Q: What does RPBE give for C at the Σ5 twist boundary on the (001) plane of bcc W (1.0 solute atoms per nm²) (remark: the same calculation in r2SCAN missed its lab check)?
A: The lowest segregation energy E_seg,min with respect to the most stable solute site in bulk W (negative if bound) is -3.42 eV.